Computed values

At the r2SCAN level, the yttrium scandium gallium nitride YScGa₂N₄ [P4/mmm, #123] shows a lowest zone-center optical phonon frequency (negative if imaginary) of -218.5 cm⁻¹. At the HISS level, the titanium tungsten molybdenum silicide TiWMo₂Si₈ [P4/mmm, #123] shows a lowest zone-center optical phonon frequency (negative if imaginary) of 114.9 cm⁻¹.